Simulation summary

Q: What does SevenNet-l3i5 (machine-learned potential) give for Mn3Ni3Sn2 (Amm2) (+1.2% biaxial strain in the (001) plane)?
A: The cell volume per atom is 13.9 Å³ per atom.